Computed values

Mo diffusion in the Cu bulk by RPBE (remark: the same calculation in r2SCAN missed its lab check) => migration barrier of the pair of substitutional Mo and a vacancy on Cu sites 0.90 eV
a-Al<sub>2</sub>O<sub>3</sub>/a-In<sub>3</sub>GaZn<sub>2</sub>O<sub>8</sub> stack, added N atom (bonded to 1 O at 1.47 Å and 3 In at 2.17 to 2.19 Å; 7.0 Å into the amorphous In3GaZn2O8 from the interface) at an O vacancy with added N (charge +1; 7.0 Å into the amorphous In3GaZn2O8 from the interface) in a stack by HSE06 (remark: one small model of the interface; includes a wider rearrangement of the stack) => intrinsic-atomic-orbital (IAO) charge of N (ground state) -0.56 e
amorphous In-Ga-Zn oxide (In:Ga:Zn = 2:1:3), O atom (bonded to 1 In, 1 Ga and 2 Zn; 2.76 Å from the defect) at an O vacancy holding one H (charge -1; as H on metal; the missing O was bonded to 2 In and 1 Ga; nearest metals Ga at 2.0 Å, In at 2.4 Å, In at 2.4 Å, Zn at 3.1 Å and Ga at 3.1 Å) by LAK on r2SCAN geometries (remark: such values missed their lab check; a learned potential made the glass; it may ionize in a larger cell; metals trap two of the electrons, and in HSE06 such forms are almost never as stable as charge +1; includes a lasting rearrangement of the glass; the sign means little, as η is near 1) => quadrupole coupling C_Q of ¹⁷O -3.66 MHz
isolated Cu atom on Co(0001) precovered with 1/4 monolayer of Cl by RPBE (remark: a lower site may have been missed; the adatom is metastable, as it's lower once it enters or rearranges the surface; the added element's arrangement is assumed) => distance to the nearest Co atom (at its lowest site) 2.38 Å, height above the clean surface's outermost atom (at its lowest site) 0.04 Å, Bader charge (at its lowest site) 0.08 e, magnitude of its Hirshfeld spin moment (at its lowest site) 0.09 μB
fluorinated β-Ga<sub>2</sub>O<sub>3</sub>(010) with 2.9 terminal F and 8.7 μ-F per nm², etch step *GaF2 + *O + HF(g) + H2O(g) → *GaF2-F + *O-H + H2O(g) (HF splitting its H-F bond over GaF2 and O, with H2O as the proton's relay), at a site with one Ga that starts bonded to F at 1.75, F at 1.99, O at 1.87, O at 1.87 and O at 2.05 Å, 1.37 nm² cell by r2SCAN+rVV10 (remark: the surface is metastable, as it has a lower form) => highest occupied level of the slab (before the step, relative to vacuum) -8.95 eV, lowest unoccupied level of the slab (before the step, relative to vacuum) -5.68 eV, change in the cell's outward dipole (at the transition state, from the surface before the step) 0.15 e Å
2L WSi<sub>2</sub>N<sub>4</sub> (parallel, AbBcBbA BcCaCcB), biaxial strain ε = -4%, site order: bottom to top, uppercase = anion by rev-vdW-DF2 (remark: not checked against measurements) => interlayer spacing between the facing atomic planes 2.993 Å, electrostatic potential step (vacuum above minus below) 87.4 mV, interlayer shear mode of rigid layers 13.0 cm-1, interlayer breathing mode of rigid layers 27.0 cm-1, mean electrostatic potential at the upper layer's atoms minus the lower's 84.9 mV
clean Ru(0001) surface, band of the rock of CH2 bonded to C and Ru (mixed with the skeletal bend at CH bonded to two C, Pt and Ru; Ru-C stretch of CH bonded to two C, Pt and Ru; the lower in wavenumber of 2 such; one mode per cell) at the reacting site after the step Pt(MeCp)Me3 → C9H15Pt* + H* (Pt(MeCp)Me3 dissociates at a C-H bond of the ring's methyl), in-plane cell area of 1.0 nm² by r2SCAN+rVV10 (remark: not checked against measurements; the product may have lower forms) => infrared intensity (per cell, field normal to the surface) 0.0 km/mol
the gas-phase abstraction YCl3 + SiCl3 → YCl2 + SiCl4 by PW6B95-D3(BJ)//ωB97X-D3(BJ) (remark: the same calculation in ωB97M-V missed its lab check on activation energies; the saddle lies below the separated products) => activation enthalpy at 298 K (from separated reactants, doublet path) -47.5 kJ/mol
zinc blende ZnO with Na on 8.33% of the cation sites and Al on 8.33% of the cation sites, stress-free, one quasi-random Zn40Na4Al4O48 cell by PBEsol (remark: not checked against measurements) => energy relative to the wurtzite phase -1.6 meV per formula unit
HfB2 (P6/mmm), AlB2-type structure, in tension along [2-1-10], other stresses relaxed by PBEsol => true tensile stress (at 1% tensile strain) 5.67 GPa, true tensile stress (at 2.5% tensile strain) 13.6 GPa, true tensile stress (at 5% tensile strain) 25.3 GPa, true tensile stress (at 7.5% tensile strain) 35.2 GPa, true tensile stress (at 10% tensile strain) 43.5 GPa
molybdenum (Im-3m), Ar_Mo at a ⟨100⟩-type edge dislocation, b = ⟨100⟩, line direction ⟨011⟩, slip plane (011), defect spacing of 8.9 Å along the line by PBEsol => distance from Ar to its nearest atom (at the core) 2.55 Å, Löwdin charge of Ar (at the core) 0.30 e, distance of its best site from the core's centre 1.4 Å, excess Voronoi volume of its best site in the clean core 23.7 %
one Ta adatom at the triangular-microfaceted B step of the Ir(111) surface by transition-state theory on r2SCAN+rVV10 (remark: this method missed its lab check on barriers; the program warned about an electronic state) => rate per path of hopping on the terrace (25 °C) 670 s⁻¹, rate per path of hopping on the terrace (100 °C) 56000 s⁻¹, rate per path of hopping on the terrace (250 °C) 8.8e+06 s⁻¹, rate per path of hopping on the terrace (400 °C) 1.4e+08 s⁻¹
Ti<sub>2</sub>AlN (P6<sub>3</sub>/mmc), Ge-on-Ti substitution (GeTi) by PBEsol on r2SCAN geometries (remark: not checked against measurements) => solution energy (against bulk Ge and bulk Ti) 3.66 eV
Si dangling bond (backed by three Si) with added NH2 near the interface of SiO2 on Si0.75Ge0.25(001) strained to Si, Si<sub>0.75</sub>Ge<sub>0.25</sub> side of interface 2, d = 0.8 Å by HSE06 (remark: one site in one model; the site was built around H, so may be tight; a lower structure may be missing; its depth differs with its charge; not checked against measurements) => binding energy (positive if bound) relative to a free NH2 radical (charge 0 before and after) 3.43 eV, binding energy (positive if bound) relative to a free NH2 radical (Fermi level at the VBM of Si0.75Ge0.25) 3.43 eV, binding energy (positive if bound) relative to a free NH2 radical (Fermi level at mid-gap of Si0.75Ge0.25) 3.43 eV, binding energy (positive if bound) relative to a free NH2 radical (Fermi level at the CBM of Si0.75Ge0.25) 3.20 eV
O at an interstitial site near the interface between (11-20)-oriented 4H-SiC and its SiO<sub>2</sub> overlayer, 1.7 Å into the 4H-SiC from interface 2, bonded to 3 Si at charge +2, bonded to 1 C + 1 Si at charge -2 by r2SCAN (remark: one site in one model; a metastable level in HSE06; includes a wider rearrangement of the stack; the defect moves or rebonds away from this site; not converged with the cell's size; the same calculation in HSE06 missed its lab check) => transition level above valence band of 4H-SiC (+2/+1) 1.08 eV
interstitial hydrogen in amorphous indium silicon oxide (In:Si = 5:1), mean of the values at the individual sites by DD-PBE0 + transition-state theory with r2SCAN prefactors (remark: a learned potential made the glass; not checked against measurements; only 6 of 18 sites gave a value; in r2SCAN it would probably ionise first at some sites; a larger cell would probably lower r2SCAN's barrier at some sites) => log10 of the lowest-barrier hop's rate per second (charge -1, from H on metal to a hydroxyl, at 100 °C) 1.2, log10 of the lowest-barrier hop's rate per second (charge -1, from H on metal to a hydroxyl, at 250 °C) 4.7, log10 of the lowest-barrier hop's rate per second (charge -1, from H on metal to a hydroxyl, at 400 °C) 6.7
amorphous InGaZnO<sub>4</sub> with a low mass density of 4.75 g cm⁻³, O atom (neighbours Ga at 1.84 Å (which has 5 O), Ga at 1.87 Å (5 O), In at 2.09 Å (4 O)), undefected host, quenched structure no. 7, broadening width 1 eV, energies corrected to reproduce the experimental peak in ZnO by r2SCAN with a full core hole (remark: not checked against measurements; a learned potential made the glass) => peak cross-section of the O K-edge absorption (1st of 3 peaks) 1.20 Mb, peak cross-section of the O K-edge absorption (2nd of 3 peaks) 0.75 Mb, peak cross-section of the O K-edge absorption (3rd of 3 peaks) 0.55 Mb
wurtzite zinc(II) oxide (P6<sub>3</sub>mc), Mg-on-Zn substitution adjacent to a vacant O site (MgZn–VO), net spin moment: 0 μB for charge +2, 1 μB for charge +1 by HSE06 (remark: one charge is never the lowest (negative U); the pair isn't bound at some charges; such barriers missed their lab check, and real ones can be far lower) => classical capture barrier from the configuration-coordinate curves (hole capture at charge +1) 0.11 eV
(0001) face of beta-Si<sub>3</sub>N<sub>4</sub> carrying 6.0 NH<sub>2</sub> sites and 6.0 NH sites per nm², band of the umbrella of CH3 bonded to C (2 modes per cell) at the reacting site after the step Ru(dmbd)(CO)3 → Ru(dmbd)(CO)2* + CO (dmbd = 2,3-dimethylbutadiene), in-plane cell area of 1.5 nm² by PBEsol (remark: not checked against measurements; the product may have lower forms) => infrared intensity (per cell, field normal to the surface) 4.9 km/mol
6-fold site of α-AlF<sub>3</sub>(01-12), ligand transfer F* + HBr → Br* + HF, which hands Br to a top Al atom (originally bonded to 6 F), surface area of 1.92 nm² per cell by transition-state theory on r2SCAN+rVV10 (remark: this method missed its lab check on barriers; a higher saddle may lie on the way; a lower path may exist; the products lie above the transition state) => log10 of the rate of crossing the barrier in s⁻¹ (from the gas at 1 Torr, per free site, 250 °C) -1.2, log10 of the rate of crossing the barrier in s⁻¹ (from the gas at 1 Torr, per free site, 350 °C) -0.6, log10 of the rate constant of crossing the barrier in s⁻¹ (from the adsorbed state, 150 °C) -2.6, log10 of the rate constant of crossing the barrier in s⁻¹ (from the adsorbed state, 250 °C) 0.4, log10 of the rate constant of crossing the barrier in s⁻¹ (from the adsorbed state, 350 °C) 2.5
As dangling bond (backed by two Ga and one In) with added OH near the interface of Al2O3 on In0.5Ga0.5As(110), 1.0 Å into In<sub>0.5</sub>Ga<sub>0.5</sub>As from interface 2, the lower-side (110) In<sub>0.5</sub>Ga<sub>0.5</sub>As–Al<sub>2</sub>O<sub>3</sub> interface by TASK (remark: one site in one model; shallow levels aren't counted; a lower structure may be missing; the passivant also bonds to other atoms) => stable charge across the gap of In0.5Ga0.5As 0.00 e
(10-10)-oriented AlN surface, otherwise free of adsorbates, reaction SiH3* → SiH2* + H* (decomposition of an adsorbed fragment; the group's H moves to a surface Al atom that is three or more bonds from its site, and its Si atom bonds to a surface N atom that is two bonds from its site) at two bonded surface atoms (Al-H and N-SiH3), in-plane supercell area of 1.23 nm² by HSE06-D3(BJ)//r2SCAN+rVV10 (remark: its k-points omit Γ, so the gap may be too wide) => calculated gap of the thin slab with its surface states (before the step) 4.05 eV, highest occupied level of the slab (before the step, relative to vacuum) -6.12 eV, lowest unoccupied level of the slab (before the step, relative to vacuum) -2.08 eV, calculated gap of the thin slab with its surface states (with the products adsorbed) 3.20 eV
reaction Al(dmap)(CH3)2* → Al(dmap)(CH3)* + CH3* on Al/Cu-terminated η2-CuAl(001) (axes b < c < a), dmap: 1-dimethylamino-2-propoxide by RPBE//rev-vdW-DF2 => activation barrier from the adsorbed reactant 0.32 eV, energy of the transition state relative to the gas-phase reactant 0.11 eV
aqueous conversion of [Ru(C6H4O2)3]³⁻ (octahedral, doublet, ligand bound by 6 phenolic O) to [Ru(C6H4O2)2(C6H5O2)(OH)]³⁻ (octahedral, doublet, ligand bound by 5 phenolic O, protonated at phenolic O), balanced by liquid water; ligand, in any protonation state: catecholate by PBE0-D3(BJ)/SMD//B3LYP-D4 with no outer waters (remark: not checked against measurements) => standard Gibbs energy change at 25 °C 17.5 kJ/mol